Calculations on Mg4 S1 Te5 Zn2 in No. 156 with DFT-LDA yield a DOS near EF (about ±0.4 eV) of 0.220 states/eV per atom.
With HSE12, we obtain for La6Bi3PTe2 in C2/m a DOS near EF (about ±0.4 eV) of 0.281 states/eV per atom.
Calculations on Al2 Co6 Ir1 Ni3 in No. 156 (in the IrNi3Ag6Al2 lattice) with AM05 yield a DOS near EF (about ±0.4 eV) of 1.425 states/eV per atom, a spin polarization P close to the Fermi level of -64.15 % and a largest atomic spin magnetic moment of 1.918 μ_B.
Calculations on ordered ReS1.25Se0.5Te0.25 in No. 156 with r2SCAN+rVV10 yield a DOS near EF (about ±0.4 eV) of 0.763 states/eV per atom.
Calculations on SnTiSe4 in P-42c with GGA-PBEsol yield a DOS near EF (about ±0.4 eV) of 0.262 states/eV per atom.
With DFT-LDA, we obtain for Ir1 Pb1 Rh1 Sc3 in No. 139 (I4/mmm atomic arrangement with 100% mixed pairs) a DOS near EF (about ±0.4 eV) of 0.599 states/eV per atom.
Calculations on Fe2 Nb3 W1 in No. 123 (nonmagnetic calculation) with r²SCAN yield a DOS near EF (about ±0.4 eV) of 0.996 states/eV per atom and an E − EFM (reference started ferromagnetic) of 381.7 meV per Fe atom.
Calculations on Ag1 Au1 Co1 In1 in No. 119 (1.5 GPa) with GGA-PBEsol yield a DOS near EF (about ±0.4 eV) of 0.781 states/eV per atom and a largest atomic spin magnetic moment of 1.198 μ_B.